Relaxed structures from a DFT study of atomic H adsorbed on Ir(111) precovered with 1.9 (Cp) per nm²

They can include metastable forms and reference structures, such as a clean host or a free molecule. Learned potentials proposed many of the starting structures, and made any amorphous part.

A slab (C15H16Ir150), relaxed in rev-vdW-DF2 with the first 100 atoms held:
181
Lattice="13.643 0 0 -6.8215 11.8152 0 0 0 27.5" pbc="T T F"
Ir 1.364 0.788 6
Ir 4.093 0.788 6
Ir 6.821 0.788 6
Ir 9.55 0.788 6
Ir 12.279 0.788 6
Ir 0 3.151 6
Ir 2.729 3.151 6
Ir 5.457 3.151 6
Ir 8.186 3.151 6
Ir 10.914 3.151 6
Ir -1.364 5.514 6
Ir 1.364 5.514 6
Ir 4.093 5.514 6
Ir 6.822 5.514 6
Ir 9.55 5.514 6
Ir -2.729 7.877 6
Ir 0 7.877 6
Ir 2.729 7.877 6
Ir 5.457 7.877 6
Ir 8.186 7.877 6
Ir -4.093 10.24 6
Ir -1.364 10.24 6
Ir 1.364 10.24 6
Ir 4.093 10.24 6
Ir 6.822 10.24 6
Ir 0 0 8.228
Ir 2.729 0 8.228
Ir 5.457 0 8.228
Ir 8.186 0 8.228
Ir 10.914 0 8.228
Ir -1.364 2.363 8.228
Ir 1.364 2.363 8.228
Ir 4.093 2.363 8.228
Ir 6.822 2.363 8.228
Ir 9.55 2.363 8.228
Ir -2.729 4.726 8.228
Ir 0 4.726 8.228
Ir 2.729 4.726 8.228
Ir 5.457 4.726 8.228
Ir 8.186 4.726 8.228
Ir -4.093 7.089 8.228
Ir -1.364 7.089 8.228
Ir 1.364 7.089 8.228
Ir 4.093 7.089 8.228
Ir 6.821 7.089 8.228
Ir -5.457 9.452 8.228
Ir -2.729 9.452 8.228
Ir 0 9.452 8.228
Ir 2.729 9.452 8.228
Ir 5.457 9.452 8.228
Ir 0 1.575 10.456
Ir 2.729 1.575 10.456
Ir 5.457 1.575 10.456
Ir 8.186 1.575 10.456
Ir 10.914 1.575 10.456
Ir -1.364 3.938 10.456
Ir 1.364 3.938 10.456
Ir 4.093 3.938 10.456
Ir 6.822 3.938 10.456
Ir 9.55 3.938 10.456
Ir -2.729 6.301 10.456
Ir 0 6.301 10.456
Ir 2.729 6.301 10.456
Ir 5.457 6.301 10.456
Ir 8.186 6.301 10.456
Ir -4.093 8.665 10.456
Ir -1.364 8.665 10.456
Ir 1.364 8.665 10.456
Ir 4.093 8.665 10.456
Ir 6.821 8.665 10.456
Ir -5.457 11.027 10.456
Ir -2.729 11.027 10.456
Ir 0 11.027 10.456
Ir 2.729 11.027 10.456
Ir 5.457 11.027 10.456
Ir 1.364 0.788 12.684
Ir 4.093 0.788 12.684
Ir 6.821 0.788 12.684
Ir 9.55 0.788 12.684
Ir 12.279 0.788 12.684
Ir 0 3.151 12.684
Ir 2.729 3.151 12.684
Ir 5.457 3.151 12.684
Ir 8.186 3.151 12.684
Ir 10.914 3.151 12.684
Ir -1.364 5.514 12.684
Ir 1.364 5.514 12.684
Ir 4.093 5.514 12.684
Ir 6.822 5.514 12.684
Ir 9.55 5.514 12.684
Ir -2.729 7.877 12.684
Ir 0 7.877 12.684
Ir 2.729 7.877 12.684
Ir 5.457 7.877 12.684
Ir 8.186 7.877 12.684
Ir -4.093 10.24 12.684
Ir -1.364 10.24 12.684
Ir 1.364 10.24 12.684
Ir 4.093 10.24 12.684
Ir 6.822 10.24 12.684
Ir 5.449 0.016 14.919
Ir 8.188 0.009 14.901
Ir 10.915 0.001 14.896
Ir -1.363 2.372 14.902
Ir 1.371 2.377 14.914
Ir 4.105 2.357 14.906
Ir 6.818 2.367 14.912
Ir 9.545 2.364 14.898
Ir -2.723 4.724 14.903
Ir 0.004 4.726 14.912
Ir 2.716 4.716 14.911
Ir 5.473 4.718 14.91
Ir 8.171 4.725 14.916
Ir -4.088 7.104 14.915
Ir -1.351 7.083 14.909
Ir 1.352 7.079 14.903
Ir 4.094 7.091 14.897
Ir 6.831 7.092 14.897
Ir -2.745 9.445 14.909
Ir -5.452 9.454 14.914
Ir -0.001 9.451 14.892
Ir 2.732 9.453 14.899
Ir 5.467 9.452 14.906
Ir -6.808 11.811 14.922
Ir -4.101 11.806 14.909
Ir 4.08 3.949 17.045
Ir 2.761 6.321 17.044
Ir -0.004 1.563 17.057
Ir 2.729 1.58 17.063
Ir 8.213 1.565 17.139
Ir 10.907 1.584 17.073
Ir 9.572 3.949 17.054
Ir -2.739 6.309 17.051
Ir 5.448 6.32 17.069
Ir 8.19 6.288 17.06
Ir 4.085 8.626 17.105
Ir 6.806 8.648 17.138
Ir -1.344 8.673 17.066
Ir 1.35 8.682 17.075
Ir -2.711 11.033 17.055
Ir 0.003 10.988 17.054
Ir 2.706 11.04 17.104
Ir 5.448 11.065 17.072
Ir -1.392 3.925 17.157
Ir 5.442 1.558 17.273
Ir 1.382 3.921 17.279
Ir 6.825 3.967 17.278
Ir -0.004 6.33 17.272
Ir -4.073 8.645 17.283
Ir -5.465 11.053 17.278
H 4.06 10.213 18.13
C 7.71 1.857 19.189
C -0.874 4.227 19.2
C 7.298 8.939 19.192
C 6.333 1.28 19.269
C 5.362 2.341 19.315
C 7.509 3.337 19.272
C 6.102 3.635 19.317
C 0.508 3.657 19.278
C 1.472 4.724 19.316
C -0.678 5.709 19.276
C 0.727 6.014 19.314
C 8.677 8.366 19.279
C -3.998 9.428 19.321
C 7.495 10.42 19.275
C -4.741 10.72 19.319
H 6.159 0.278 19.667
H 0.689 2.661 19.685
H 8.281 3.995 19.674
H -1.45 6.367 19.679
H 1.149 6.921 19.747
H 8.856 7.366 19.679
H 6.723 11.076 19.679
H 8.486 1.411 19.822
H 4.371 2.248 19.762
H -1.641 3.782 19.845
H 5.679 4.539 19.758
H 2.467 4.643 19.757
H 6.52 8.494 19.824
H -3.004 9.34 19.764
H -4.32 11.622 19.765

A slab (C15H16Ir150), relaxed in rev-vdW-DF2 with the first 100 atoms held:
181
Lattice="13.643 0 0 -6.8215 11.8152 0 0 0 27.5" pbc="T T F"
Ir 1.364 0.788 6
Ir 4.093 0.788 6
Ir 6.821 0.788 6
Ir 9.55 0.788 6
Ir 12.279 0.788 6
Ir 0 3.151 6
Ir 2.729 3.151 6
Ir 5.457 3.151 6
Ir 8.186 3.151 6
Ir 10.914 3.151 6
Ir -1.364 5.514 6
Ir 1.364 5.514 6
Ir 4.093 5.514 6
Ir 6.822 5.514 6
Ir 9.55 5.514 6
Ir -2.729 7.877 6
Ir 0 7.877 6
Ir 2.729 7.877 6
Ir 5.457 7.877 6
Ir 8.186 7.877 6
Ir -4.093 10.24 6
Ir -1.364 10.24 6
Ir 1.364 10.24 6
Ir 4.093 10.24 6
Ir 6.822 10.24 6
Ir 0 0 8.228
Ir 2.729 0 8.228
Ir 5.457 0 8.228
Ir 8.186 0 8.228
Ir 10.914 0 8.228
Ir -1.364 2.363 8.228
Ir 1.364 2.363 8.228
Ir 4.093 2.363 8.228
Ir 6.822 2.363 8.228
Ir 9.55 2.363 8.228
Ir -2.729 4.726 8.228
Ir 0 4.726 8.228
Ir 2.729 4.726 8.228
Ir 5.457 4.726 8.228
Ir 8.186 4.726 8.228
Ir -4.093 7.089 8.228
Ir -1.364 7.089 8.228
Ir 1.364 7.089 8.228
Ir 4.093 7.089 8.228
Ir 6.821 7.089 8.228
Ir -5.457 9.452 8.228
Ir -2.729 9.452 8.228
Ir 0 9.452 8.228
Ir 2.729 9.452 8.228
Ir 5.457 9.452 8.228
Ir 0 1.575 10.456
Ir 2.729 1.575 10.456
Ir 5.457 1.575 10.456
Ir 8.186 1.575 10.456
Ir 10.914 1.575 10.456
Ir -1.364 3.938 10.456
Ir 1.364 3.938 10.456
Ir 4.093 3.938 10.456
Ir 6.822 3.938 10.456
Ir 9.55 3.938 10.456
Ir -2.729 6.301 10.456
Ir 0 6.301 10.456
Ir 2.729 6.301 10.456
Ir 5.457 6.301 10.456
Ir 8.186 6.301 10.456
Ir -4.093 8.665 10.456
Ir -1.364 8.665 10.456
Ir 1.364 8.665 10.456
Ir 4.093 8.665 10.456
Ir 6.821 8.665 10.456
Ir -5.457 11.027 10.456
Ir -2.729 11.027 10.456
Ir 0 11.027 10.456
Ir 2.729 11.027 10.456
Ir 5.457 11.027 10.456
Ir 1.364 0.788 12.684
Ir 4.093 0.788 12.684
Ir 6.821 0.788 12.684
Ir 9.55 0.788 12.684
Ir 12.279 0.788 12.684
Ir 0 3.151 12.684
Ir 2.729 3.151 12.684
Ir 5.457 3.151 12.684
Ir 8.186 3.151 12.684
Ir 10.914 3.151 12.684
Ir -1.364 5.514 12.684
Ir 1.364 5.514 12.684
Ir 4.093 5.514 12.684
Ir 6.822 5.514 12.684
Ir 9.55 5.514 12.684
Ir -2.729 7.877 12.684
Ir 0 7.877 12.684
Ir 2.729 7.877 12.684
Ir 5.457 7.877 12.684
Ir 8.186 7.877 12.684
Ir -4.093 10.24 12.684
Ir -1.364 10.24 12.684
Ir 1.364 10.24 12.684
Ir 4.093 10.24 12.684
Ir 6.822 10.24 12.684
Ir 5.455 0.014 14.909
Ir 8.184 0.012 14.899
Ir -1.364 2.363 14.892
Ir 1.368 2.363 14.89
Ir 4.109 2.355 14.921
Ir 6.82 2.362 14.913
Ir 9.534 2.35 14.91
Ir -2.73 4.728 14.89
Ir 0 4.746 14.911
Ir 2.733 4.735 14.902
Ir 5.462 4.729 14.916
Ir 8.177 4.725 14.902
Ir -4.095 7.106 14.92
Ir -1.353 7.084 14.899
Ir 1.364 7.093 14.913
Ir 4.093 7.084 14.917
Ir 6.819 7.09 14.916
Ir -5.454 9.45 14.913
Ir -2.742 9.444 14.91
Ir 0.013 9.446 14.91
Ir 2.715 9.443 14.92
Ir 5.463 9.444 14.903
Ir -6.801 11.806 14.91
Ir -4.1 11.807 14.898
Ir 4.092 11.812 14.89
Ir -1.376 8.671 17.039
Ir -2.718 11.033 17.043
Ir -0.003 11.014 17.04
Ir -0.006 1.592 17.075
Ir 2.705 1.59 17.07
Ir 10.93 1.572 17.075
Ir -1.378 3.924 17.079
Ir 1.357 3.903 17.053
Ir 4.057 3.939 17.055
Ir 9.585 3.95 17.054
Ir 6.832 3.957 17.135
Ir -2.73 6.277 17.066
Ir 2.74 6.283 17.134
Ir 8.204 6.271 17.06
Ir 4.112 8.695 17.056
Ir 6.799 8.664 17.136
Ir 2.752 11.044 17.069
Ir 5.432 11.052 17.051
Ir 5.456 6.301 17.155
Ir 5.429 1.571 17.273
Ir 8.216 1.571 17.273
Ir -0.022 6.278 17.271
Ir -4.076 8.642 17.275
Ir 1.371 8.694 17.272
Ir -5.468 11.059 17.27
H 5.458 6.303 18.761
C 6.827 3.385 19.188
C 2.244 6.577 19.184
C 7.299 8.948 19.187
C 6.078 1.109 19.314
C 7.568 1.108 19.316
C 5.639 2.479 19.269
C 8.01 2.475 19.273
C 0.864 6.007 19.27
C -0.099 7.074 19.314
C 2.054 8.058 19.266
C 0.647 8.364 19.312
C 8.676 8.371 19.271
C -3.999 9.434 19.315
C 7.497 10.428 19.271
C -4.741 10.727 19.314
H 4.685 2.825 19.668
H 8.968 2.815 19.671
H 0.68 5.008 19.669
H 8.852 7.371 19.671
H 2.831 8.711 19.666
H 6.724 11.088 19.669
H 5.505 0.296 19.762
H 8.143 0.293 19.758
H 6.827 4.283 19.817
H 3.022 6.128 19.813
H -1.092 6.983 19.757
H 6.52 8.5 19.816
H -3.008 9.344 19.762
H 0.231 9.266 19.762
H -4.322 11.632 19.756

A slab (C15H16Ir150), relaxed in rev-vdW-DF2 with the first 100 atoms held:
181
Lattice="13.643 0 0 -6.8215 11.8152 0 0 0 27.5" pbc="T T F"
Ir 1.364 0.788 6
Ir 4.093 0.788 6
Ir 6.821 0.788 6
Ir 9.55 0.788 6
Ir 12.279 0.788 6
Ir 0 3.151 6
Ir 2.729 3.151 6
Ir 5.457 3.151 6
Ir 8.186 3.151 6
Ir 10.914 3.151 6
Ir -1.364 5.514 6
Ir 1.364 5.514 6
Ir 4.093 5.514 6
Ir 6.822 5.514 6
Ir 9.55 5.514 6
Ir -2.729 7.877 6
Ir 0 7.877 6
Ir 2.729 7.877 6
Ir 5.457 7.877 6
Ir 8.186 7.877 6
Ir -4.093 10.24 6
Ir -1.364 10.24 6
Ir 1.364 10.24 6
Ir 4.093 10.24 6
Ir 6.822 10.24 6
Ir 0 0 8.228
Ir 2.729 0 8.228
Ir 5.457 0 8.228
Ir 8.186 0 8.228
Ir 10.914 0 8.228
Ir -1.364 2.363 8.228
Ir 1.364 2.363 8.228
Ir 4.093 2.363 8.228
Ir 6.822 2.363 8.228
Ir 9.55 2.363 8.228
Ir -2.729 4.726 8.228
Ir 0 4.726 8.228
Ir 2.729 4.726 8.228
Ir 5.457 4.726 8.228
Ir 8.186 4.726 8.228
Ir -4.093 7.089 8.228
Ir -1.364 7.089 8.228
Ir 1.364 7.089 8.228
Ir 4.093 7.089 8.228
Ir 6.821 7.089 8.228
Ir -5.457 9.452 8.228
Ir -2.729 9.452 8.228
Ir 0 9.452 8.228
Ir 2.729 9.452 8.228
Ir 5.457 9.452 8.228
Ir 0 1.575 10.456
Ir 2.729 1.575 10.456
Ir 5.457 1.575 10.456
Ir 8.186 1.575 10.456
Ir 10.914 1.575 10.456
Ir -1.364 3.938 10.456
Ir 1.364 3.938 10.456
Ir 4.093 3.938 10.456
Ir 6.822 3.938 10.456
Ir 9.55 3.938 10.456
Ir -2.729 6.301 10.456
Ir 0 6.301 10.456
Ir 2.729 6.301 10.456
Ir 5.457 6.301 10.456
Ir 8.186 6.301 10.456
Ir -4.093 8.665 10.456
Ir -1.364 8.665 10.456
Ir 1.364 8.665 10.456
Ir 4.093 8.665 10.456
Ir 6.821 8.665 10.456
Ir -5.457 11.027 10.456
Ir -2.729 11.027 10.456
Ir 0 11.027 10.456
Ir 2.729 11.027 10.456
Ir 5.457 11.027 10.456
Ir 1.364 0.788 12.684
Ir 4.093 0.788 12.684
Ir 6.821 0.788 12.684
Ir 9.55 0.788 12.684
Ir 12.279 0.788 12.684
Ir 0 3.151 12.684
Ir 2.729 3.151 12.684
Ir 5.457 3.151 12.684
Ir 8.186 3.151 12.684
Ir 10.914 3.151 12.684
Ir -1.364 5.514 12.684
Ir 1.364 5.514 12.684
Ir 4.093 5.514 12.684
Ir 6.822 5.514 12.684
Ir 9.55 5.514 12.684
Ir -2.729 7.877 12.684
Ir 0 7.877 12.684
Ir 2.729 7.877 12.684
Ir 5.457 7.877 12.684
Ir 8.186 7.877 12.684
Ir -4.093 10.24 12.684
Ir -1.364 10.24 12.684
Ir 1.364 10.24 12.684
Ir 4.093 10.24 12.684
Ir 6.822 10.24 12.684
Ir 2.73 0.017 14.908
Ir 5.456 0.014 14.907
Ir 1.373 2.35 14.916
Ir 4.095 2.358 14.912
Ir 6.812 2.353 14.918
Ir 9.556 2.362 14.906
Ir 12.274 2.359 14.902
Ir -2.724 4.73 14.897
Ir 0.006 4.741 14.915
Ir 2.73 4.717 14.895
Ir 5.458 4.716 14.898
Ir 8.188 4.732 14.901
Ir -1.364 7.09 14.914
Ir 1.349 7.08 14.907
Ir 4.095 7.089 14.898
Ir 6.827 7.084 14.899
Ir 9.553 7.079 14.913
Ir -5.455 9.45 14.89
Ir -2.713 9.448 14.922
Ir -0.01 9.444 14.907
Ir 2.727 9.466 14.91
Ir 5.458 9.466 14.906
Ir 1.374 11.805 14.913
Ir 4.092 11.812 14.91
Ir 6.812 11.806 14.908
Ir 4.092 8.623 17.045
Ir 1.377 8.67 17.047
Ir 0.012 1.581 17.052
Ir 8.175 1.589 17.055
Ir -1.366 3.914 17.055
Ir 1.352 3.946 17.053
Ir 9.549 3.937 17.071
Ir 4.097 3.972 17.139
Ir 6.851 3.951 17.054
Ir -2.744 6.281 17.131
Ir 2.748 6.299 17.064
Ir 5.449 6.313 17.073
Ir -4.126 8.689 17.054
Ir 6.835 8.661 17.067
Ir -5.464 11.007 17.069
Ir -2.732 11.011 17.052
Ir 0.001 11.03 17.063
Ir 10.914 1.604 17.155
Ir 8.172 6.303 17.173
Ir 2.704 1.571 17.275
Ir 5.483 1.575 17.279
Ir 0.019 6.279 17.275
Ir -1.376 8.688 17.269
Ir 2.704 11.021 17.274
Ir 5.483 11.02 17.272
H 8.165 6.304 18.775
C 10.919 1.006 19.199
C 4.095 3.398 19.191
C -2.254 6.559 19.186
C 9.734 0.095 19.275
C 12.104 0.097 19.276
C 3.35 1.12 19.316
C 4.841 1.122 19.319
C 2.91 2.49 19.271
C 5.28 2.491 19.274
C -0.872 5.998 19.274
C 0.085 7.07 19.316
C -2.074 8.04 19.266
C -0.671 8.355 19.313
C 3.355 10.542 19.312
C 4.845 10.543 19.311
H 8.781 0.437 19.681
H 13.06 0.438 19.676
H 1.954 2.833 19.668
H 6.236 2.838 19.671
H -0.684 5 19.672
H -2.859 8.688 19.66
H 5.419 9.723 19.743
H 2.778 0.304 19.759
H 5.411 0.308 19.768
H 10.916 1.896 19.84
H 4.096 4.295 19.822
H -3.034 6.103 19.808
H 1.08 6.989 19.755
H -0.26 9.259 19.765
H 2.788 9.722 19.754

A slab (C15H16Ir150), relaxed in rev-vdW-DF2 with the first 100 atoms held:
181
Lattice="13.643 0 0 -6.8215 11.8152 0 0 0 27.5" pbc="T T F"
Ir 1.364 0.788 6
Ir 4.093 0.788 6
Ir 6.821 0.788 6
Ir 9.55 0.788 6
Ir 12.279 0.788 6
Ir 0 3.151 6
Ir 2.729 3.151 6
Ir 5.457 3.151 6
Ir 8.186 3.151 6
Ir 10.914 3.151 6
Ir -1.364 5.514 6
Ir 1.364 5.514 6
Ir 4.093 5.514 6
Ir 6.822 5.514 6
Ir 9.55 5.514 6
Ir -2.729 7.877 6
Ir 0 7.877 6
Ir 2.729 7.877 6
Ir 5.457 7.877 6
Ir 8.186 7.877 6
Ir -4.093 10.24 6
Ir -1.364 10.24 6
Ir 1.364 10.24 6
Ir 4.093 10.24 6
Ir 6.822 10.24 6
Ir 0 0 8.228
Ir 2.729 0 8.228
Ir 5.457 0 8.228
Ir 8.186 0 8.228
Ir 10.914 0 8.228
Ir -1.364 2.363 8.228
Ir 1.364 2.363 8.228
Ir 4.093 2.363 8.228
Ir 6.822 2.363 8.228
Ir 9.55 2.363 8.228
Ir -2.729 4.726 8.228
Ir 0 4.726 8.228
Ir 2.729 4.726 8.228
Ir 5.457 4.726 8.228
Ir 8.186 4.726 8.228
Ir -4.093 7.089 8.228
Ir -1.364 7.089 8.228
Ir 1.364 7.089 8.228
Ir 4.093 7.089 8.228
Ir 6.821 7.089 8.228
Ir -5.457 9.452 8.228
Ir -2.729 9.452 8.228
Ir 0 9.452 8.228
Ir 2.729 9.452 8.228
Ir 5.457 9.452 8.228
Ir 0 1.575 10.456
Ir 2.729 1.575 10.456
Ir 5.457 1.575 10.456
Ir 8.186 1.575 10.456
Ir 10.914 1.575 10.456
Ir -1.364 3.938 10.456
Ir 1.364 3.938 10.456
Ir 4.093 3.938 10.456
Ir 6.822 3.938 10.456
Ir 9.55 3.938 10.456
Ir -2.729 6.301 10.456
Ir 0 6.301 10.456
Ir 2.729 6.301 10.456
Ir 5.457 6.301 10.456
Ir 8.186 6.301 10.456
Ir -4.093 8.665 10.456
Ir -1.364 8.665 10.456
Ir 1.364 8.665 10.456
Ir 4.093 8.665 10.456
Ir 6.821 8.665 10.456
Ir -5.457 11.027 10.456
Ir -2.729 11.027 10.456
Ir 0 11.027 10.456
Ir 2.729 11.027 10.456
Ir 5.457 11.027 10.456
Ir 1.364 0.788 12.684
Ir 4.093 0.788 12.684
Ir 6.821 0.788 12.684
Ir 9.55 0.788 12.684
Ir 12.279 0.788 12.684
Ir 0 3.151 12.684
Ir 2.729 3.151 12.684
Ir 5.457 3.151 12.684
Ir 8.186 3.151 12.684
Ir 10.914 3.151 12.684
Ir -1.364 5.514 12.684
Ir 1.364 5.514 12.684
Ir 4.093 5.514 12.684
Ir 6.822 5.514 12.684
Ir 9.55 5.514 12.684
Ir -2.729 7.877 12.684
Ir 0 7.877 12.684
Ir 2.729 7.877 12.684
Ir 5.457 7.877 12.684
Ir 8.186 7.877 12.684
Ir -4.093 10.24 12.684
Ir -1.364 10.24 12.684
Ir 1.364 10.24 12.684
Ir 4.093 10.24 12.684
Ir 6.822 10.24 12.684
Ir 2.748 -0.001 14.916
Ir 8.191 0.005 14.914
Ir 10.899 0.006 14.906
Ir -1.362 2.363 14.894
Ir 1.365 2.379 14.905
Ir 4.091 2.377 14.903
Ir 6.838 2.358 14.927
Ir 9.547 2.35 14.912
Ir -2.732 4.731 14.895
Ir 0.014 4.713 14.914
Ir 2.731 4.722 14.914
Ir 5.444 4.713 14.913
Ir 8.184 4.729 14.895
Ir -1.362 7.105 14.918
Ir 1.367 7.083 14.898
Ir 4.087 7.081 14.904
Ir 6.828 7.084 14.896
Ir 9.547 7.092 14.914
Ir -5.447 9.444 14.896
Ir -0.014 9.442 14.908
Ir 5.456 9.447 14.892
Ir -2.726 9.451 14.911
Ir 2.728 9.471 14.923
Ir -6.821 11.814 14.893
Ir -1.376 11.807 14.904
Ir 2.721 1.558 17.048
Ir -0.013 11.021 17.033
Ir -0.02 1.562 17.065
Ir 5.452 1.587 17.056
Ir 10.937 1.586 17.121
Ir -1.379 3.927 17.068
Ir 6.823 3.94 17.069
Ir 9.555 3.972 17.061
Ir -2.723 6.259 17.057
Ir -0.017 6.306 17.055
Ir 2.73 6.328 17.144
Ir 5.484 6.323 17.053
Ir 1.373 8.642 17.06
Ir -4.122 8.66 17.123
Ir 4.103 8.66 17.075
Ir 6.808 8.665 17.069
Ir -5.494 11.043 17.05
Ir 5.489 11.008 17.06
Ir 8.175 6.295 17.175
Ir 8.157 1.599 17.273
Ir 1.333 3.93 17.272
Ir 4.115 3.939 17.273
Ir -1.353 8.637 17.28
Ir 2.731 10.987 17.27
Ir -2.742 11.054 17.275
H 8.199 6.283 18.777
C 10.455 1.302 19.179
C 2.725 5.744 19.193
C -3.653 8.932 19.181
C 8.114 0.815 19.311
C 9.081 1.877 19.266
C 1.985 3.465 19.314
C 3.476 3.47 19.316
C 1.542 4.832 19.273
C 3.913 4.839 19.274
C -2.28 8.35 19.269
C -1.307 9.408 19.32
C -3.452 10.409 19.267
C -2.045 10.705 19.318
C 2.036 11.337 19.309
C 3.44 11.64 19.263
H 8.901 2.878 19.662
H 0.584 5.169 19.672
H 4.869 5.184 19.671
H -2.11 7.348 19.667
H 4.216 10.98 19.654
H -4.227 11.067 19.663
H 7.133 0.915 19.776
H 11.24 1.754 19.796
H 1.413 2.646 19.751
H 4.051 2.655 19.758
H 2.724 6.637 19.83
H -4.441 8.482 19.796
H -0.324 9.305 19.783
H 1.631 10.438 19.773
H -1.632 11.601 19.783
